Compound  Functional  Remark  log10(k_f/s⁻¹) at 200 °C  log10(k_f/s⁻¹) at 300 °C  log10(k_f/s⁻¹) at 400 °C
reaction IrO(Cp)* → Ir(Cp)* + O* on Ir(111)  harmonic transition-state theory on rev-vdW-DF2  this method missed its lab check on barriers; an adsorbate's ring lies on the surface, and has nearly left its metal; the barrier may be far too high, as the path may not begin at the reactant's lowest pose  7.4  8.6  9.5